First-principles data

formula, system, functional, remark, ¹⁷O quadrupole coupling C_Q (eQV_zz/h) [MHz], electric field gradient asymmetry parameter
a-InGaZnO4 model prepared by cooling at 3 K/ps, "O atom (bonded to 1 In and 2 Ga; 2.73 Å from the defect) at an O vacancy (charge +2; the missing O was bonded to 3 In; nearest metals In at 2.2 Å, In at 2.3 Å, In at 2.4 Å, Zn at 2.8 Å and Ga at 3.4 Å)", r²SCAN, such values missed their lab check; a learned potential made the glass; includes a lasting rearrangement of the glass, 6.23, 0.43